DFT-r2SCAN gives Mg-doped Σ3 (112)[11̄0] symmetric tilt grain boundary of fcc Cu (solute at the Cu site with the most free volume, 1 atom per 0.63 nm²) (remark: this method missed its lab check) a ΔE_seg (bulk Cu substitutional reference, negative = exothermic segregation) of -0.27 eV.